Simulation summary

PbVO₂H [P4/mmm] (constrained to the BaVO₂H lattice) was studied in r²SCAN+rVV10, where its N(E) within ~0.2 eV of E_F equals 0.383 states/eV per atom, its DOS spin polarization near E_F equals 95.92 % and its highest spin moment of any atom equals 1.819 μB.

Within HSE06 hybrid DFT, AuCuCoSn [P3m1] is found to have a N(E) within ~0.2 eV of E_F of 0.279 states/eV per atom, an avg. Fermi velocity v_F of 6.412 10⁵ m/s, an arithmetic mean of the Voigt and Reuss shear moduli of 21.42 GPa, a VRH-averaged elastic modulus E of 59.98 GPa, an elastic stiffness constant C11 of 125.4 GPa and an elastic stiffness constant C12 of 101.7 GPa.

MnCu8 [I4/mmm] was studied in DFT (PBEsol) (remark: not the ground state), where its N(E) within ~0.2 eV of E_F equals 0.449 states/eV per atom, its DOS spin polarization near E_F equals -38.63 %, its arithmetic mean of the Voigt and Reuss shear moduli equals 54.48 GPa, its VRH-averaged elastic modulus E equals 146.6 GPa, its elastic stiffness constant C11 equals 256.0 GPa and its elastic stiffness constant C12 equals 78.27 GPa.

Within mBEEF, Mn2CoZn [P4mm] (+0.75% biaxial strain in the (100) plane) is found to have a N(E) within ~0.2 eV of E_F of 0.768 states/eV per atom, an avg. Fermi velocity v_F of 2.663 10⁵ m/s, a DOS spin polarization near E_F of -52.68 % and a highest spin moment of any atom of 3.969 μB.

rock salt ZrN [Fm3̄m] (uniaxial strain ε = -1.5% along [111]) was studied in vdW-DF3-opt1, where its N(E) within ~0.2 eV of E_F equals 0.327 states/eV per atom, its avg. Fermi velocity v_F equals 10.14 10⁵ m/s, its E_strain equals 2.774 meV per atom and its σ_uniaxial (tensile > 0) equals -4.868 GPa.

Within optB88-vdW, gamma-CuTi-type TiAg is found to have a N(E) within ~0.2 eV of E_F of 0.517 states/eV per atom and an avg. Fermi velocity v_F of 3.750 10⁵ m/s.

Within r2SCAN meta-GGA, Ti₃In [P4/mmm] is found to have a N(E) within ~0.2 eV of E_F of 0.904 states/eV per atom, an avg. Fermi velocity v_F of 2.656 10⁵ m/s, a free-carrier plasma energy averaged over all directions of 3.756 eV, an in-plane Drude plasma frequency of 3.990 eV, a free-carrier plasma energy in the c direction of 3.238 eV and a direction-averaged ρλ of 13.03 10⁻¹⁶ Ω m².

Sn₃SiGe₄ [Pmm2] (at a pressure of 1.5 GPa) was studied in vdW-DF-cx, where its N(E) within ~0.2 eV of E_F equals 0.056 states/eV per atom.